First-principles data

V3Ga2N [P4132], (211) surface | r2SCAN | work function: 3.94 eV